ReAlSn (space group I4mm) by r2SCANh => volume per atom 16 Å³ per atom